Formula & Space group & Case & Theory & Remark & Result \\
\hline
gas-phase dissociative attachment (e + Ge(SiH$_{3}$)$_{3}$ → SiH$_{3}$ + Ge(SiH$_{3}$)$_{2}$⁻) & - & - & r2SCAN-D4//ωB97X-D3(BJ) & not checked against measurements & thermochemical threshold energy at 0 K 0.25 eV \\
gaseous VO(OMe) & - & name: methoxooxovanadium & ωB97M-V//ωB97X-D3(BJ) & the singlet is spin-contaminated, so the true gap is probably about twice this & electronic energy of the singlet relative to the triplet 0.41 eV \\
substitutional silicon (Si_In) with additional hydrogen near the a-HfO$_{2}$/a-In$_{3}$GaZn$_{2}$O$_{8}$ heterointerface & - & within non-crystalline In$_{3}$GaZn$_{2}$O$_{8}$, 3.3 Å from interface no. 1 & DFT-r2SCAN & one site in one model; this method missed its lab check & O-H bond length (charge state +2) 0.977 Å; harmonic O-H stretch wavenumber (charge state +2) 3526 cm-1; anharmonic O-H stretch wavenumber (charge state +2) 3297 cm-1; harmonic O-D stretch wavenumber (charge state +2) 2567 cm-1; anharmonic O-D stretch wavenumber (charge state +2) 2446 cm-1 \\
bare Mo(110) surface & - & C atom (bonded to 2 H and 2 C; C-C 1.52 Å) of intact adsorbed BuNH2, adsorbate coverage of 0.89 per nm² & r2SCAN ΔSCF on r2SCAN+rVV10 geometries & not checked against measurements; the hole is probably overscreened in this small cell & core-level C 1s binding-energy shift (relative to C bonded to 2 H and 2 C in gaseous BuNH2, 1.52 and 1.52 Å from its heavy neighbours, after adding the adsorbate-free surface's work function) -0.76 eV; final-state (screening) part of the C 1s shift (relative to C bonded to 2 H and 2 C in gaseous BuNH2, 1.52 and 1.52 Å from its heavy neighbours, after adding the adsorbate-free surface's work function) -1.94 eV \\
aqueous Si–O scission in a Si(OH)$_{3}$-OSi(OH)$_{3}$ cluster used to model SiO$_{2}$ (H2O as the attacking species, H$_{2}$PO$_{4}$⁻ as the assisting anion) & - & extra explicit waters: 3, etchant: 1 M, mechanism: associative & ωB97M-V/C-PCM//B3LYP-D4 & this method missed its lab check & Gibbs energy of the reactant complex relative to the separated reactants (25 °C) -25.3 kJ/mol; Gibbs energy of the first transition state relative to the separated reactants (Si-O forms and H transfer, 25 °C) 44.6 kJ/mol; Gibbs energy of the intermediate relative to the separated reactants (adduct, 25 °C) 35.2 kJ/mol; Gibbs energy of the second transition state relative to the separated reactants (Si-O breaks and H transfer, 25 °C) 43.5 kJ/mol; Gibbs energy of the product complex relative to the separated reactants (25 °C) -3.7 kJ/mol \\
vapor-phase conversion of TaBr$_{5}$ and SiH$_{3}$ into TaBr$_{4}$ and SiH$_{3}$Br by an abstraction mechanism & - & - & CCSD(T)//ωB97X-D3(BJ) & the same calculation in ωB97M-V missed its lab check on transition metals' reaction enthalpies; strong spin-orbit coupling is left out & reaction enthalpy at 298 K -110.7 kJ/mol \\
gas-phase dissociative ionization e⁻ + GeCl2(OEt) → GeCl(OEt)⁺ + Cl + 2 e⁻ & - & - & r2SCAN-D4//ωB97X-D3(BJ) & not checked against measurements & thermochemical threshold energy at 0 K 11.36 eV \\
amorphous In-Ga-Zn oxide (In:Ga:Zn = 3:1:2) & - & Zn atom (bonded to 4 O; 3.77 Å from the defect) at interstitial H (charge +1; as a hydroxyl; nearest metals Zn at 2.2 Å, Ga at 2.5 Å, Ga at 2.8 Å, Zn at 2.8 Å and In at 3.0 Å) & DFT-r2SCAN & such values missed their lab check; a learned potential made the glass; the sign means little, as η is near 1 & quadrupole coupling C_Q of ⁶⁷Zn -17.8 MHz; field-gradient asymmetry η 0.99 \\
TiI3* -> TiI2* + I* on γ-TiAl(110) with Al termination & - & - & harmonic transition-state theory on RPBE//rev-vdW-DF2 & may include the slab's own magnetism & log10 of the forward rate constant in s⁻¹ (200 °C) 10.8; log10 of the forward rate constant in s⁻¹ (300 °C) 11.0; log10 of the forward rate constant in s⁻¹ (400 °C) 11.2; log10 of the backward rate constant in s⁻¹ (300 °C, per site at unit coverages) 11.2 \\
(110)-oriented all-bcc W/Mo/W sandwich with a spacer of 7 Mo monolayers & - & ordered bottom → top, strained ≤0.4%, close-packed directions in parallel & DFT-r2SCAN & an idealized interface & interlayer spacing (between the Mo and the upper W) 2.23 Å; shortest Mo-W distance (between the Mo and the upper W) 2.73 Å \\
amorphous InGaZnO4 of low density (5.53 g/cm³) & - & O atom (bonded to 1 Ga and 2 Zn at 1.86 to 2.00 Å), defect-free, quenched sample 5 & HSE06 on r2SCAN geometries & such values missed their lab check; a learned potential made the glass & quadrupole coupling C_Q of ¹⁷O 3.43 MHz \\
water attack with Si–N bond rupture, facilitated by H$_{3}$PO$_{4}$ in aqueous solution, on Si(OH)-NH at a corner of the Si$_{4}$(NH)$_{6}$ cage (a silicon nitride cluster with H on all other corners) & - & extra explicit waters: 3, etchant: 1 M, mechanism: associative & r2SCAN-D4/SMD//B3LYP-D4 & this method missed its lab check; the change with temperature is unreliable; ωB97M-V's Si-N barriers are far below those from measured etch rates & log10 of the Eyring rate per bond in s⁻¹ (80 °C, 1 mol/L of etchant) 5.0; log10 of the Eyring rate per bond in s⁻¹ (160 °C, 1 mol/L of etchant) 6.4 \\
dissociative attachment process e + AsOBr2 → O + AsBr2⁻ in the gas phase & - & - & PBE0-D3(BJ)//ωB97X-D3(BJ) & not checked against measurements; a ground state's spin is unsure & thermochemical threshold energy at 0 K 1.51 eV \\
gas-phase dissociative ionization e⁻ + MePO3H2 → PO(OH)2⁺ + CH3 + 2 e⁻ & - & parent molecule: methylphosphonic acid & r2SCAN-D4//ωB97X-D3(BJ) & not checked against measurements & thermochemical threshold energy at 0 K 11.79 eV \\
Cu (copper) & Fm-3m & cleavage through a sheet of Ge on Cu sites in the (111) plane, 4.52 Ge atoms/nm² (1 per 4 primitive surface cells), charge-neutral supercell, cleaved between atomic layers 2.06 Å apart & DFT-r2SCAN & - & rigid separation energy (at a rigid opening of 0.25 Å) 0.256 J/m²; rigid separation energy (at a rigid opening of 0.45 Å) 0.615 J/m²; rigid separation energy (at a rigid opening of 0.65 Å) 0.980 J/m²; rigid separation energy (at a rigid opening of 0.9 Å) 1.380 J/m²; rigid separation energy (at a rigid opening of 1.4 Å) 1.940 J/m²; rigid separation energy (at a rigid opening of 2.2 Å) 2.343 J/m² \\
reaction RhO(Cp)* → RhO* + (Cp)* on Rh(111) & - & - & r2SCAN+rVV10//rev-vdW-DF2 & this method puts whole depositions too far uphill; the slab's lower magnetic state isn't used & reaction energy (each species adsorbed separately) 0.02 eV \\
gas-phase W(CO)$_{5}$(N$_{2}$) fragmentation yielding W(CO)$_{4}$(N$_{2}$) and CO & - & - & B2GP-PLYP-D3(BJ)//ωB97X-D3(BJ) & not checked against measurements & bond dissociation energy at 0 K 2.01 eV \\
the gas-phase dissociation PtOCl⁺ → PtCl⁺ + O & - & - & ωB97M-V//ωB97X-D3(BJ) & not checked against measurements; unsure, as CCSD(T) disagrees & dissociation energy at 0 K 2.64 eV \\
pristine Ru(0001) & - & bis(ethylcyclopentadienyl)ruthenium adsorbed on a full inhibitor layer of 1,3-dimethylimidazol-2-ylidene (bound by IMe → C5H7N2* + ½ H2; 3.8 per nm²), less one molecule per cell,, 1.57 nm² supercell & optB88-vdW//r2SCAN+rVV10 & not checked against measurements & molecular adsorption energy (negative if bound) -1.19 eV \\
gas-phase DEA reaction e⁻ + C$_{2}$N$_{2}$ → CN⁻ + CN & - & parent molecule: cyanogen & ωB97M-V//ωB97X-D3(BJ) & not checked against measurements & thermochemical threshold energy at 0 K 2.18 eV \\
gaseous ZnMe & - & name: methylzinc & ωB97M-V//ωB97X-D3(BJ) & not checked against measurements & vertical ionization energy 7.30 eV; adiabatic ionization energy 7.25 eV; vertical electron affinity 0.73 eV; adiabatic electron affinity 0.81 eV; anion vertical detachment energy 0.85 eV \\
amorphous SiC:H with a hydrogen content of 42 at.% (simulation cell Si$_{40}$C$_{44}$H$_{60}$) & - & reaction Si-H + NH3 → Si-NH2 + H2 of one molecule with one Si-H bond, one 1.49 Å bond chosen for a low-energy saddle point, first coordination shell 1 H + 3 C around the attacked Si and 1 Si around the leaving H & r2SCAN on r2SCAN+rVV10 geometries & the same calculation in r2SCAN+rVV10 missed its lab check on reaction energies; the glass is a bond-switching model & reaction energy (from the free gas and the empty glass, with the by-product removed to the gas, negative if favourable) -0.30 eV \\
clean (100) surface of TiN & - & H2O adsorbed on a full inhibitor layer of aniline (bound by aniline → C6H6N* + ½ H2; 4.5 per nm²), 1.78 nm² supercell & rev-vdW-DF2//r2SCAN+rVV10 & r2SCAN+rVV10 missed its lab check on layers' densities and losses & molecular adsorption energy (negative if bound) -1.13 eV \\
TaInS$_{2}$ & P6$_{3}$/mmc & DFT-r2SCAN optimised crystal structure & DFT-PBEsol & without dispersion, so weakly bound layers or chains may lie too far apart & mean Fermi velocity 4.77 ×10⁵ m/s \\